With optB86b-vdW, we obtain for Ba8O7 (space group R-3m, rhombohedral) a magnetic moment per atom of 0.0 Bohr magnetons per atom.
Calculations on GdMn2O5 (space group Pbam) with r²SCAN yield a shear modulus of 89 GPa and a Young modulus of 228 GPa.